formula	space group	case	method	result
ordered CdSn$_{0.5}$Ge$_{0.5}$Br$_{4}$	P-1, triclinic	-	DFT (LDA)	largest normal-mode wavenumber at the simulation cell's Brillouin-zone center 180.9 cm-1
B$_{4}$N$_{2}$AsP	Pm, monoclinic	-	HSEsol	largest normal-mode wavenumber at the simulation cell's Brillouin-zone center 1057 cm-1
TiO$_{2}$	P-3m1, trigonal	-	r²SCAN+D3(BJ)	largest normal-mode wavenumber at the simulation cell's Brillouin-zone center 652.1 cm-1
ZnInAlSe$_{4}$	I-4, tetragonal	-	DFT-HSE06	largest normal-mode wavenumber at the simulation cell's Brillouin-zone center 366.9 cm-1
BaCaLaNbO$_{6}$	I-4, tetragonal	-	MACE-MPA-0+D3(BJ) (machine-learned potential)	largest normal-mode wavenumber at the simulation cell's Brillouin-zone center 749.9 cm-1
Cs$_{2}$KInBrCl$_{3}$	Pm, monoclinic	-	DFT-PBEsol	largest normal-mode wavenumber at the simulation cell's Brillouin-zone center 134.3 cm-1; Cs$_{2}$KInBr$_{4}$–Cs$_{2}$KInCl$_{4}$ mixing energy (P2/m endmembers as reference) 3.817 meV atom⁻¹
scheelite-type YVO$_{4}$	-	-	DFT-PBEsol	largest normal-mode wavenumber at the simulation cell's Brillouin-zone center 829.8 cm-1
BaPbO$_{3}$	I4/mcm, tetragonal	using the BaZrO$_{3}$ cell parameters	SevenNet-l3i5+D3(BJ) (machine-learned potential)	largest normal-mode wavenumber at the simulation cell's Brillouin-zone center 606.1 cm-1